First-principles data

formula	symmetry	system	functional	remark	result	measured
HfTi4S4Se6	P3m1	-2.4% uniaxial strain along [1-100]	r2SCAN+D3(BJ)	-	a-axis lattice constant 3.472 Å; c lattice constant 29.84 Å; mass density 5.108 g/cm^3; mean NN distance 2.491 Å; minimum distance from Se to its nearest neighbors 2.525 Å; longest Se–X distance (X = first-shell neighbor) 2.623 Å	-
triclinic S₂Se₃TeZn₆	P1, No. 1	-	r²SCAN	-	a-axis lattice constant 6.909 Å; b 6.917 Å; c lattice constant 6.917 Å; mass density 5.048 g/cm^3; mean NN distance 2.393 Å; minimum distance from Te to its nearest neighbors 2.592 Å	-
orthorhombic Al₄CuIr₂Ni	Cmmm, No. 65	-	r²SCAN	-	a-axis lattice constant 5.912 Å; b 11.81 Å; c lattice constant 2.954 Å; mass density 9.901 g/cm^3; mean NN distance 2.530 Å	-
ZnO2	Pa-3	-	HSE06	-	a-axis lattice constant 4.885 Å; mass density 5.548 g/cm^3; mean NN distance 1.670 Å; Zn–neighbour distance averaged over the 6 closest atoms 2.109 Å	a = 4.871 Å (cubic, X-ray diffraction), density = 5.5 g/cm³
hexagonal GeHf₂N	P6₃/mmc, No. 194	+1.2% biaxial strain in the (0001) plane	r²SCAN	-	a-axis lattice constant 3.283 Å; c lattice constant 13.15 Å; mass density 12.00 g/cm^3; mean NN distance 2.395 Å; minimum distance from Hf to its nearest neighbors 2.262 Å; longest Hf–X distance (X = first-shell neighbor) 2.262 Å	-
tetragonal BaNi₂O₇Sn₂	I4/mmm, No. 139	-	r²SCAN	not the ground state	a-axis lattice constant 4.150 Å; c lattice constant 16.99 Å; mass density 6.857 g/cm^3; mean NN distance 2.128 Å	-
tetragonal AuLa₂LiO₂Se₂	P4̄m2, No. 115	-	r²SCAN	-	a-axis lattice constant 4.124 Å; c lattice constant 9.112 Å; mass density 7.198 g/cm^3; mean NN distance 2.525 Å; minimum distance from Li to its nearest neighbors 2.661 Å; longest Li–X distance (X = first-shell neighbor) 2.916 Å	-
tetragonal AlBi₂Tl	I4̄2d, No. 122	-	r²SCAN	-	a-axis lattice constant 6.640 Å; c lattice constant 13.21 Å; mass density 7.403 g/cm^3; mean NN distance 2.820 Å	-
rhombohedral ordered In₀.₅Al₀.₅P₀.₅Sb₀.₅	R3m, No. 160	-	r²SCAN	-	a-axis lattice constant 4.228 Å; c lattice constant 21.17 Å; mass density 4.478 g/cm^3; mean NN distance 2.564 Å; minimum distance from Al to its nearest neighbors 2.522 Å; longest Al–X distance (X = first-shell neighbor) 2.655 Å	-
rhombohedral PtTe	R3m, No. 160	-	r²SCAN	-	a-axis lattice constant 11.08 Å; c lattice constant 3.825 Å; mass density 11.86 g/cm^3; mean NN distance 2.629 Å	-
rhombohedral ordered Cd₀.₅Zn₀.₅Se₀.₂₅Te₀.₇₅	R3m, No. 160	-	r²SCAN	-	a-axis lattice constant 4.400 Å; c lattice constant 43.31 Å; mass density 5.607 g/cm^3; mean NN distance 2.653 Å	-
trigonal ordered InP₀.₂₅Sb₀.₇₅	P3m1, No. 156	-	r²SCAN	-	a-axis lattice constant 4.511 Å; c lattice constant 14.87 Å; mass density 5.421 g/cm^3; mean NN distance 2.730 Å	-